An arsenic atom occupying an oxygen lattice site in bixbyite In2O3 (1E20 defects/cm3 of charge +3, As shifted off its lattice site (interstitial-like, adjacent vacancy), phonon scattering by carriers not included) was studied in HSE06 (partly with r²SCAN force constants) + T-matrix and Boltzmann transport (remark: the same calculation in r2SCAN missed its lab check on dopants that give free carriers; the defect's scattering is probably a little low), where its avg. phonon-defect scattering rate (ΔIFC only, f = 0.5 THz) equals 0.33 ns⁻¹, its avg. phonon-defect scattering rate (ΔIFC only, f = 1 THz) equals 6.9 ns⁻¹, its avg. phonon-defect scattering rate (ΔIFC only, f = 1.5 THz) equals 83 ns⁻¹, its avg. phonon-defect scattering rate (ΔIFC only, f = 2 THz) equals 200 ns⁻¹, its avg. phonon-defect scattering rate (ΔIFC only, f = 3 THz) equals 180 ns⁻¹ and its avg. phonon-defect scattering rate (ΔIFC only, f = 4 THz) equals 170 ns⁻¹.